DFT results

The band of the skeletal bend at N bonded to two C and two Mo (mixed with the rock of CH3 bonded to N; symmetric Mo-N stretch of N bonded to two C and two Mo; one mode per cell) at the reacting site before the step NMe2* → NMe* + CH3* (earlier: NMe2 is adsorbed alone) on clean (110) surface of molybdenum (1.1 nm² surface cell) was studied in r²SCAN+rVV10 (remark: such values missed their lab check in r2SCAN+rVV10), where its harmonic wavenumber equals 514 cm-1 and its harmonic wavenumber with D in place of H equals 439 cm-1.

A complex of Si replacing In and Si replacing In in bixbyite indium sesquioxide (Ia-3) (charge +2, C1 symmetry, local vibrational mode: the highest of 8 found about its light atoms, mainly a stretch of O-Si) was studied in HSE06 at r²SCAN's lattice (remark: its lab check passed, but had no case like this; further local modes may be missing), where its harmonic wavenumber equals 862 cm-1.

The band of the rock of CH2 bonded to two C (mixed with the rock of CH3 bonded to C; one mode per cell) at the reacting site after the step O-H* + Ru(EtCp)2 → O-Ru(EtCp)* + EtCpH on hydroxyl-covered (0001) face of alpha-Al2O3 with 15.3 bridged OH groups/nm² (1.4 nm² surface cell) was studied in DFT (PBEsol) (remark: such values missed their lab check in r2SCAN+rVV10; the product may have lower forms), where its harmonic wavenumber equals 755 cm-1.

The band of the Si-O stretch of OH bonded to Si (mixed with the motion of the slab's own bonds; bend of OH bonded to Si; one mode per cell) at the reacting site after the step H2O(g) → OH* + H* (at the two atoms of one dimer (bare Si and bare Ge)) on clean 2×1-reconstructed Si(001) surface (2.4 nm² surface cell) was studied in r²SCAN+rVV10 (remark: the product may have lower forms), where its harmonic wavenumber equals 888 cm-1 and its harmonic wavenumber with D in place of H equals 846 cm-1.

Within r²SCAN+rVV10, the band of the rock of CH3 bonded to N (the 2nd highest in wavenumber of 4 such; 3 modes per cell) at the reacting site after the step C-H* + Hf(NMe2)4 → C-Hf(NMe2)3* + HNMe2 on diamond(111) with one C–H bond at each surface C atom (0.9 nm² surface cell) (remark: the product may have lower forms) is found to have a harmonic wavenumber (intensity-weighted mean) of 1143 cm-1 and a harmonic wavenumber with D in place of H of 921 cm-1.

The band of the wag of CH2 bonded to C and N (mixed with the umbrella of CH3 bonded to C; 2 modes per cell) at the reacting site before the step (O)2Hf(NEtMe)2* + H2O → (O)2Hf(NEtMe)(OH)* + HNEtMe (earlier: Hf(NEtMe)4 binds at O-H and loses NEtMe as HNEtMe, then the grafted group loses NEtMe as HNEtMe to another O-H) on amorphous SiO2 with a surface OH density of 4.1 nm⁻² (1.5 nm² surface cell) was studied in rev-vdW-DF2 (remark: such values missed their lab check in r2SCAN+rVV10; one small patch, and a learned potential made the glass), where its harmonic wavenumber (intensity-weighted mean) equals 1333 cm-1.

Within r²SCAN+rVV10, the band of the C-O stretch of CO bonded to W (the higher in wavenumber of 2 such; one mode per cell) at the reacting site before the step W(CO)5* → W(CO)4* + CO* (earlier: W(CO)6 dissociates at its bond to CO) on clean (0001) surface of ruthenium (1.0 nm² surface cell) (remark: such values missed their lab check in r2SCAN+rVV10) is found to have a harmonic wavenumber of 2106 cm-1.

Sc on Al's site next to interstitial N in wurtzite AlN (P63mc) (charge -3, Cs symmetry, local vibrational mode: the 3rd highest of 3, mostly of atoms other than the defect's N) was studied in DFT (r2SCAN), where its harmonic wavenumber equals 1054 cm-1, its harmonic wavenumber (72-site cell, one k-point) equals 1043 cm-1, its harmonic wavenumber (¹⁵N in place of ¹⁴N at the defect's N) equals 1052 cm-1 and its harmonic wavenumber (¹⁵N in place of ¹⁴N at an N 2.33 Å from the defect's N) equals 1027 cm-1.

Within DFT (r2SCAN), a complex of Al replacing Zn and a vacant Zn site in wurtzite zinc monoxide (charge -1, C1 symmetry, local vibrational mode: the 7th highest of 7 found about its light atoms, in a phonon gap) (remark: its lab check passed, but had no case like this; the defect has a further local mode, which wasn't calculated) is found to have a harmonic wavenumber of 311 cm-1.

The band of the Si-N stretch of NH2 bonded to Si (3 modes per cell) at the reacting site after the step N-H* + HfBr4 → N-HfBr3* + HBr on β-Si3N4(0001) covered with NH2 (6.0 nm⁻²) and NH (6.0 nm⁻²) (1.5 nm² surface cell) was studied in DFT (PBEsol) (remark: such values missed their lab check in r2SCAN+rVV10; the product may have lower forms; less sure, as it couples to atoms that were held), where its harmonic wavenumber (intensity-weighted mean) equals 828 cm-1.

A complex of Mn replacing Ga and Si replacing Ga in wurtzite gallium mononitride (charge +1, Cs symmetry, local vibrational mode: the 5th highest of 8, mostly of atoms other than the defect's Si, in a phonon gap) was studied in DFT (r2SCAN) (remark: its lab check passed, but had no case like this), where its harmonic wavenumber equals 471 cm-1, its harmonic wavenumber (³⁰Si in place of ²⁸Si at the defect's Si) equals 470 cm-1 and its harmonic wavenumber (¹⁵N in place of ¹⁴N at an N 1.75 Å from the defect's Si) equals 463 cm-1.

Within RPBE at r²SCAN's lattice, a complex of O replacing As and a vacant Al site in B3 aluminium arsenide (charge -2, C3v symmetry, local vibrational mode: the 2nd highest of 4) (remark: may lie within the host's longitudinal optical band) is found to have a harmonic wavenumber (64-site cell, one k-point) of 402 cm-1.